DFT results

Ag2BiGaS4 (space group Pmn21) was studied in DFT (r2SCAN), where its 4d orbital population per Ag atom (occupied states) equals 9.8, its Ag 4d-band center vs. VBM (occupied states) equals -2.87 eV, its 6s orbital population per Bi atom (occupied states) equals 1.9, its Bi 6s-band center vs. VBM (occupied states) equals -10.47 eV, its 6p orbital population per Bi atom (occupied states) equals 2.2 and its 4s orbital population per Ga atom (occupied states) equals 1.0. Within r2SCAN+rVV10, ordered Rb₀.₅K₀.₅TlI₂ (space group P2/m, monoclinic) is found to have a 4p orbital population per Rb atom (occupied states) of 6.0, a Rb 4p-band center vs. VBM (occupied states) of -9.90 eV, a 3p orbital population per K atom (occupied states) of 6.0, a K 3p-band center vs. VBM (occupied states) of -12.91 eV, a 6s orbital population per Tl atom (occupied states) of 2.0 and a Tl 6s-band center vs. VBM (occupied states) of -3.72 eV. Ca₂AuGeSi₂ (space group Fmmm, orthorhombic) was studied in DFT (r2SCAN), where its 3p orbital population per Si atom (occupied states) equals 3.4 and its centroid of the occupied Si 3p PDOS (E_F = 0) equals -3.39 eV. Within DFT (r2SCAN), Zr₂Al₅Si (space group Pbam, orthorhombic) is found to have a 4d orbital population per Zr atom (occupied states) of 3.5, a centroid of the occupied Zr 4d PDOS (E_F = 0) of -2.94 eV, a 3p orbital population per Al atom (occupied states) of 2.1, a centroid of the occupied Al 3p PDOS (E_F = 0) of -4.19 eV, a 3p orbital population per Si atom (occupied states) of 2.7 and a centroid of the occupied Si 3p PDOS (E_F = 0) of -4.19 eV. Within r2SCAN+U+rVV10, Co₂PuBr₈ (space group C2/m, monoclinic) is found to have a 3d orbital population per Co atom (occupied states) of 7.3, a Co 3d-band center vs. VBM (occupied states) of -3.62 eV, a 6d orbital population per Pu atom (occupied states) of 2.3, a 5f orbital population per Pu atom (occupied states) of 5.0, a Pu 5f-band center vs. VBM (occupied states) of -1.67 eV and a 4p orbital population per Br atom (occupied states) of 5.3. LaTa₂N₄ (space group Cmcm, orthorhombic) was studied in DFT (r2SCAN), where its 5d orbital population per La atom (occupied states) equals 1.4, its centroid of the occupied La 5d PDOS (E_F = 0) equals -4.38 eV, its 4f orbital population per La atom (occupied states) equals 0.3, its centroid of the occupied La 4f PDOS (E_F = 0) equals -3.11 eV, its 5d orbital population per Ta atom (occupied states) equals 2.7 and its centroid of the occupied Ta 5d PDOS (E_F = 0) equals -4.91 eV. Mn₂NiZnN (space group P4/mmm, tetragonal) was studied in DFT (r2SCAN), where its 2p orbital population per N atom (occupied states) equals 4.4 and its centroid of the occupied N 2p PDOS (E_F = 0) equals -6.45 eV. Within DFT (r2SCAN), Ni2GaSi (space group P4/mmm) is found to have a 3d orbital population per Ni atom (occupied states) of 8.9, a centroid of the occupied Ni 3d PDOS (E_F = 0) of -2.81 eV, a 4s orbital population per Ga atom (occupied states) of 1.0, a centroid of the occupied Ga 4s PDOS (E_F = 0) of -8.24 eV, a 4p orbital population per Ga atom (occupied states) of 2.5 and a centroid of the occupied Ga 4p PDOS (E_F = 0) of -5.01 eV. Within DFT (r2SCAN), Sr5NbN5 (space group Pbcm) is found to have a 4d orbital population per Nb atom (occupied states) of 3.1, a Nb 4d-band center vs. VBM (occupied states) of -2.55 eV, a 2p orbital population per N atom (occupied states) of 4.6 and a N 2p-band center vs. VBM (occupied states) of -1.32 eV. Hf₂ZrTiN (space group P4/mmm, tetragonal) was studied in DFT (r2SCAN), where its 2p orbital population per N atom (occupied states) equals 4.1 and its centroid of the occupied N 2p PDOS (E_F = 0) equals -4.84 eV. CaGeAs (space group P4/nmm, tetragonal) was studied in DFT (r2SCAN), where its 4s orbital population per Ge atom (occupied states) equals 1.6, its centroid of the occupied Ge 4s PDOS (E_F = 0) equals -8.21 eV, its 4p orbital population per Ge atom (occupied states) equals 2.6, its 4s orbital population per As atom (occupied states) equals 1.7, its centroid of the occupied As 4s PDOS (E_F = 0) equals -10.55 eV and its 4p orbital population per As atom (occupied states) equals 4.4. Ag₂Nb₃TeSe₆ (space group Amm2, orthorhombic) was studied in DFT (r2SCAN), where its 4d orbital population per Ag atom (occupied states) equals 9.9, its centroid of the occupied Ag 4d PDOS (E_F = 0) equals -3.85 eV, its 4d orbital population per Nb atom (occupied states) equals 4.2, its centroid of the occupied Nb 4d PDOS (E_F = 0) equals -2.55 eV, its 5s orbital population per Te atom (occupied states) equals 1.9 and its centroid of the occupied Te 5s PDOS (E_F = 0) equals -10.96 eV.